According to r2SCAN, the fcc Rh(111) / 3.6 Cl atoms per nm² / fcc Rh(111) junction (listed from the bottom up, close-packed rows parallel, the two leads aligned) (remark: an idealized interface) has a mean Bader net charge q of the Cl atoms in the interfacial layer of -0.39 e and a smallest distance between an chlorine atom and any rhodium atom of 2.31 angstrom.
According to harmonic transition-state theory on rev-vdW-DF2, the reaction CoCp(CO)2* → Co(cyclo[CCHCHCHCH])(CO)2* + H* on Si-terminated CoSi2(111) (remark: this method missed its lab check on barriers) has a log10 k$_{fwd}$ (s⁻¹) at 200 °C of 5.6, a log10 k$_{fwd}$ (s⁻¹) at 300 °C of 6.8, a log10 k$_{fwd}$ (s⁻¹) at 400 °C of 7.7, a log10 of the reverse rate coefficient in s⁻¹ per surface site at 300 °C, for unit coverages of the reacting species of 5.7 and a reactive sticking coefficient at 300 °C (log10) of -0.6.
According to r2SCAN, vacancy-compensated Cd-doped Hf$_{0.5}$Zr$_{0.5}$O$_2$ in the antipolar Pbca structure, 6.25% Cd on cation sites, 3.12% V_O on O sites (zero external stress, random alloy modelled by one Hf$_{15}$Zr$_{15}$Cd$_2$O$_{62}$ SQS) (remark: not checked against measurements) has a shortest lattice parameter of the pseudocubic cell of 5.022 angstrom, an intermediate axis length of the pseudocubic unit cell of 5.115 angstrom and a largest pseudocubic lattice parameter of 5.261 angstrom.
According to transition-state theory on optB88-vdW//r²SCAN+rVV10, the reaction Ru(EtCp)(dmpd) → Ru(EtCp)* + dmpd* (Ru(EtCp)(dmpd) = (2,4-dimethylpentadienyl)(ethylcyclopentadienyl)ruthenium) at a full inhibitor layer of bis(dimethylamino)dimethylsilane (bound by SiMe2(NMe2)2 → SiC4H12N* + C2H6N*; 1.1 per nm²), less one molecule per cell, on pristine TiN(100) (1.78 nm² supercell, gas pressure 10 Pa) (remark: not checked against measurements; from a constrained structure, not a true saddle; its electronic state is in doubt; with estimated vibrations) has a k$_B$ T² d ln k/dT for the reaction from the adsorbed state at 250 °C of 2.37 eV and a log10 of the forward rate constant from the adsorbed state (s⁻¹) at 250 °C of -9.3.
According to CCSD(T)//PBE0-D3(BJ), the gas-phase reaction SbH2(iBu) → SbH2 + iBu has a bond strength as the dissociation enthalpy at T = 298 K of 230.4 kJ mol⁻¹.
At the HSE06 ΔSCF on r²SCAN+rVV10 geometries level, a C atom (bonded to 3 H and C; one of 2 alike) of intact adsorbed iPrOH on amorphous Al$_2$O$_3$ surface at a coverage of 7.2 F atoms per nm² (adsorbed at an areal density of 0.90/nm²) (remark: not checked against measurements; one small patch, and a learned potential made the glass; the surface is metastable, as it has a lower form) shows a core-level C 1s binding-energy shift (relative to C bonded to 3 H and C in gaseous iPrOH) of 0.81 eV.
According to r²SCAN+rVV10, the reaction La-O + NH3 → La-NH2 + H-O of one molecule with one La-O bond in amorphous LaAlO3 (at one 2.45 Å bond picked as typical, with the attacked La bonded to 6 O, and the leaving O to 1 Al and 3 La at angles of 99°, 112° and 121° to the bond, in the product) (remark: a learned potential made the glass; other bonds change too; the attacked bond doesn't fully break) has a La(attacked)–O(leaving) distance of 2.56 angstrom, a separation between the La under attack and the incoming molecule's N of 2.52 angstrom, a separation between the incoming molecule's N and the transferred H of 3.64 angstrom and an O···H distance (leaving atom to transferred atom) of 1.00 angstrom.
According to HSE06, Ni$_\text{Ga}$ in wurtzite gallium(III) nitride (P6$_3$mc) (ground-state configuration in each charge state) (remark: not checked against measurements) has a variation in defect formation energy with Fermi level at the top of the valence band, charge state -1, isotropic volume change of -1.5% of 31 meV, a variation in defect formation energy with Fermi level at the top of the valence band, charge state -1, isotropic volume change of +1.5% of -33 meV, a strain-induced shift in formation energy under +2% in-plane biaxial strain on (001), q = -1, E$_F$ = E$_{VBM}$ of -190 meV, a strain-induced shift in formation energy for the lowest-energy defect orientation, uniaxial stress along [100], -1% strain, q = -1, E$_F$ = E$_{VBM}$ of -47 meV and a strain-induced shift in formation energy for the lowest-energy defect orientation, uniaxial stress along [100], +1% strain, q = -1, E$_F$ = E$_{VBM}$ of -59 meV.
At the rev-vdW-DF2 level, AlBr$_2$I/Al$_3$Ta(110) (Al-terminated) shows a vibrational zero-point energy change accompanying adsorption of 0.01 eV, a total net Bader charge summed over the adsorbate atoms of -0.97 e, a ΔWF on adsorption, 1.4 nm² per adsorbate of 0.33 eV and a highest harmonic vibrational frequency of the adsorbate of 304 cm⁻¹.
According to HSE06, an Al atom (bonded to 3 O at 1.78 to 1.83 Å and 1 Hf at 3.04 Å; 1.6 Å from the defect's centre; 0.2 Å into the amorphous HfO2 from the interface) at an O vacancy (charge 0; 1.7 Å into the amorphous HfO2 from the interface) in a stack of a-HfO$_2$ on a-Al$_2$O$_3$ (remark: one small model of the interface) has a ground-state intrinsic atomic orbital charge q$_{IAO}$ of Al of 0.77 e.
At the ωB97M-V//r²SCAN+rVV10 with a CCSD(T) cluster correction level, the etch step (*O)2SiF(OH) + HCl(g) → (*O)SiClF(OH) + *OH (HCl breaking the Si-O back bond) on α-quartz SiO$_2$(0001) with 9.7 Q2 silanols (OH groups) per nm² (1.44 nm² surface cell) (remark: r2SCAN+rVV10 missed its lab check on barriers; a higher saddle may lie on the way; the saddle covers only part of the step) shows an activation energy E$_a$, referenced to the adsorbed state of 1.83 eV, a transition state energy with respect to the separated reactants of 1.62 eV, a reverse barrier of 0.76 eV and an effective activation energy E$_a$,eff (largest uphill climb from any state to a later one) of 1.83 eV.
At the r²SCAN on r²SCAN+rVV10 geometries level, a Si atom (in C6H15O3Si; bonded to 3 O, and to 2 O of the surface) of the adsorbed product of the step O-H* + Si(OEt)4 → O-Si(OEt)3* + EtOH on hydroxylated monoclinic HfO2(-111), with 2.3 terminal OH and 2.3 bridging OH per nm² (coverage 0.76 per nm²) (remark: the product may have lower forms) shows a ground-state q$_{Bader}$(Si) of 3.21 e, a net Bader charge of the core-ionized silicon atom, core-hole charge included of 3.34 e and an increase in the adsorbate's Bader electron population with the core hole (an overestimate of the charge transfer) of 0.42.
At the DD-r²SCAN level, Ta$_\text{i}$ in diamond cubic silicon (Fd$\bar{3}$m) (total magnetic moment 1 μB for q = 0 and 0 μB for q = -1) (remark: such barriers missed their lab check, and real ones can be far lower) shows a ΔE$_b$ for electron capture, q = 0 (classical, from potential energy curves along the configuration coordinate) of 0.10 eV and a Marcus activation energy for electron capture by the defect in charge state 0 of 0.06 eV.
At the r²SCAN+rVV10 level, the reaction Cl* + H* → HCl(g) (recombinative desorption) at the two atoms of one dimer (In-Cl and P-H) on otherwise bare InP(001)-(2×4) with surface heterodimers (2.77 nm² surface cell) (remark: this method missed its lab check on barriers; no saddle was found) shows an E$_a$ of 1.59 eV.
According to scalar-relativistic r²SCAN, the Sc + Cs system (two neutral atoms in free space) (lowest-energy electronic solution found, classical scattering integral over the repulsive part of the pair potential, Cs impact on Sc at rest, energy as E$_{lab}$) (remark: not checked against measurements) has a S$_n$(E = 396 eV) of 757 eV Å², a S$_n$(E = 1187 eV) of 1340 eV Å², a S$_n$(E = 3956 eV) of 2230 eV Å² and a S$_n$(E = 11869 eV) of 3370 eV Å².
According to r²SCAN with semicore states, a Ga atom (bonded to 4 O at 1.80 to 1.91 Å) (the higher in coupling of 2 such) in melt-quenched amorphous InGaZnO$_4$ (quench rate 270 K/ps) (defect-free, melt-quenched sample 1) (remark: such values missed their lab check; a learned potential made the glass) has a gallium-71 quadrupolar coupling C_Q of 25.6 MHz.